First-principles data

1. Ca2NbPt3Ge4 [P-4m2]: r2SCAN meta-GGA absorption cross section per particle volume (C_abs/V) for a small sphere immersed in water, 400 to 700 nm 20 μm²/μm³, absorption cross section per particle volume (C_abs/V) for a small sphere immersed in water, 700 to 1350 nm 5.6 μm²/μm³
2. hexagonal YNiPt [#189]: r2SCAN meta-GGA absorption cross section per particle volume (C_abs/V) for a small sphere immersed in water, 400 to 700 nm 15 μm²/μm³, absorption cross section per particle volume (C_abs/V) for a small sphere immersed in water, 700 to 1350 nm 4.7 μm²/μm³
3. Sc2RhPd5 [Pbam]: r2SCAN meta-GGA absorption cross section per particle volume (C_abs/V) for a small sphere immersed in water, 400 to 700 nm 9.3 μm²/μm³, absorption cross section per particle volume (C_abs/V) for a small sphere immersed in water, 700 to 1350 nm 6.7 μm²/μm³
4. La3Pd8Ag [R3m]: r2SCAN meta-GGA absorption cross section per particle volume (C_abs/V) for a small sphere immersed in water, 400 to 700 nm 14 μm²/μm³, absorption cross section per particle volume (C_abs/V) for a small sphere immersed in water, 700 to 1350 nm 4.4 μm²/μm³
5. ZrGe [Cmcm]: r2SCAN meta-GGA absorption cross section per particle volume (C_abs/V) for a small sphere immersed in water, 400 to 700 nm 14 μm²/μm³, absorption cross section per particle volume (C_abs/V) for a small sphere immersed in water, 700 to 1350 nm 5.5 μm²/μm³
6. tetragonal VWRu [#129]: r2SCAN meta-GGA absorption cross section per particle volume (C_abs/V) for a small sphere immersed in water, 400 to 700 nm 7.9 μm²/μm³, absorption cross section per particle volume (C_abs/V) for a small sphere immersed in water, 700 to 1350 nm 2.4 μm²/μm³
7. hexagonal Ba3Ru(CN)3 [#176]: r2SCAN meta-GGA absorption cross section per particle volume (C_abs/V) for a small sphere immersed in water, 400 to 700 nm 9.5 μm²/μm³, absorption cross section per particle volume (C_abs/V) for a small sphere immersed in water, 700 to 1350 nm 4.1 μm²/μm³
8. Au3Ge [Pmm2]: r2SCAN meta-GGA absorption cross section per particle volume (C_abs/V) for a small sphere immersed in water, 400 to 700 nm 16 μm²/μm³, absorption cross section per particle volume (C_abs/V) for a small sphere immersed in water, 700 to 1350 nm 2.8 μm²/μm³